First-principles data

- TaNbW2S4Se4 (Pm, no. 6), m/n superlattice, m = 2, n = 2: r2SCAN+D3(BJ) theoretical bandgap energy 0.00 eV
- rutile GeO2 (P42/mnm): GW (G0W0 from PBE) theoretical bandgap energy 3.50 eV [experiment: optical gap 5.35 eV (rutile, direct-allowed transition)]
- ZnHgS2 (P3m1, no. 156): GLLB-SC mh* (harmonic average over directions) 0.337 m_e
- Mn6ZnHgCN (P4mm, no. 99), m/n superlattice, m = 1, n = 1: MACE-MPA-0 (machine-learned potential) compression modulus 134 GPa
- lead selenide, atomically thin sheet: DFT (LDA) ΔHf -0.17 eV atom⁻¹
- potassium hexachlorotellurate (Fm-3m, no. 225): DFT (r2SCAN) ΔHf -1.43 eV atom⁻¹
- Zr2SSe3 (P-3m1, no. 164): optB88-vdW (remark: doubtful) DOS within ~0.4 eV of EF 0.268 states/eV per atom
- indium monotelluride, atomically thin sheet, bilayer, parallel stacking, Te over Te: PBE+D3(BJ) adhesion energy between the two layers 0.176 J/m^2